{"compound": "AgCuIn2Te4", "space_group": "I-42m", "method": "DFT (r2SCAN)", "formation energy from the elements [eV per atom]": -0.4}
{"compound": "KAgC2", "space_group": "P4_2/mmc", "method": "rMS-RPBEl", "electron effective mass m* [m0]": 0.42}
{"compound": "Mn2Cr3FeO8", "space_group": "R-3m", "system": "neutral iron antisite on the manganese site (FeMn), 28 atoms/cell", "method": "DFT-PBEsol", "total spin magnetic moment of the cell [μ_B]": 7.024, "max. atomic spin moment m_s [μ_B]": 3.784}
{"compound": "ordered Ta0.25Nb0.75P", "space_group": "P1", "system": "neutral phosphorus monovacancy (VP) (site 3 of 5), 32-atom supercell, referenced to the pure elements", "method": "N12", "remark": "doubtful: it includes the strain energy of another functional's geometry", "energy of formation [eV]": 4.9}
{"compound": "Tl6SI4", "space_group": "P4/mnc", "system": "Te substituting for I, 1 in 16", "method": "CAM-B3LYP", "total spin magnetic moment of the cell [μ_B]": 1, "max. atomic spin moment m_s [μ_B]": 0.510}
{"compound": "Pt3PdNi4(110) slab", "space_group": "P4mm", "system": "3.8 Å thick", "method": "DFT (r2SCAN)", "magnetic moment per atom [μB per atom]": 0.7}
{"compound": "T′-La2CuO4", "space_group": "I4/mmm", "system": "tellurium-on-copper substitution (TeCu), 1/5 substitution", "method": "DFT-PBEsol", "remark": "doubtful: the average over energy may be far from the value at the Fermi level itself, and can even change the other way", "DOS within ~0.4 eV of E_F [states/eV per atom]": 0.186}
{"compound": "La2AlSi", "space_group": "Pmc2_1", "system": "neutral aluminum antisite on the lanthanum site (AlLa) (7-fold site), 32 atoms/cell", "method": "DFT-PBEsol", "DOS within ~0.4 eV of E_F [states/eV per atom]": 0.845}
{"compound": "CsAgO", "space_group": "I4/mmm", "system": "Ni substituting for Ag, 1 in 12", "method": "hybrid DFT (HSE06)", "calculated maximum gap around the Fermi energy [eV]": 2.139, "calculated highest occupied to lowest unoccupied eigenvalue gap [eV]": 2.139, "total spin magnetic moment of the cell [μ_B]": 1, "max. atomic spin moment m_s [μ_B]": 0.973}
{"compound": "ordered LaPt2Sn0.5Si1.5", "space_group": "P-4m2", "system": "neutral platinum antisite on the lanthanum site (PtLa), 30-atom supercell, referenced to the pure elements", "method": "PET-MAD-S 1.6 (machine-learned potential)", "energy of formation [eV]": 4.7}
{"compound": "B-V2O5", "space_group": "C2/c", "system": "platinum-on-vanadium substitution (Pt_V), Pt doping level: 8.33%", "method": "DFT (r2SCAN)", "total spin magnetic moment of the cell [μ_B]": 1, "max. atomic spin moment m_s [μ_B]": 0.439}
{"compound": "Al6AsSb5", "space_group": "Cm", "method": "DD-RSH-CAM", "calculated maximum gap around the Fermi energy [eV]": 1.528, "calculated highest occupied to lowest unoccupied eigenvalue gap [eV]": 1.528}
{"compound": "DyAgCu4", "space_group": "F-43m", "method": "DFT (r2SCAN)", "remark": "doubtful: the cells may be in different spin or electronic states, so their differences needn't come from the stated change", "DOS within ~0.4 eV of E_F [states/eV per atom]": 1.042, "spin polarization near E_F [%]": -54.67, "max. atomic spin moment m_s [μ_B]": 4.645}
{"compound": "TiRuO3", "space_group": "P21/m", "system": "(010) surface, 11.0 Å film", "method": "SOGGA", "remark": "doubtful: it includes the strain energy of another functional's geometry", "surface formation energy [J m-2]": 1.7}
{"compound": "ordered Cd0.6Hg0.4Se", "space_group": "R3m", "method": "HSEsol", "calculated minimum direct band gap [eV]": 0.525}
{"compound": "MgSc2Au2", "space_group": "P4/mbm", "system": "(100) surface, 7.6 Å film", "method": "DFT-PBEsol", "DOS within ~0.2 eV of E_F [states/eV per atom]": 0.832}